First-principles data

| crystal | system | functional | remark | result |
|---|---|---|---|---|
| H_i near the a-Al₂O₃/a-In₃GaZn₂O₈ interface | depth of 2.5 Å in amorphous In₃GaZn₂O₈ from interface 1, 1 O neighbor(s) in charge state +1, 1 O neighbor(s) in charge state -1 | r2SCAN | one site in one model; one charge is only metastable; the glass itself may hold the carrier; the H stays a proton, with its electrons on the stack's own atoms; the same calculation in HSE06 missed its lab check | ε(+1/-1) − E_VBM, a-In₃GaZn₂O₈ 2.02 eV |
| an O vacancy with added H near the interface of amorphous HfO2 on amorphous In3GaZn2O8 | 2.9 Å into the amorphous In3GaZn2O8 from interface 1 | TASK | one site in one model; the glass itself may hold the carrier; the passivant doesn't stay bonded at the defect; includes a wider rearrangement of the stack; its depth differs with its charge; the same calculation in HSE06 missed its lab check | ε(+3/+1) − E_VBM, a-In₃GaZn₂O₈ 1.78 eV |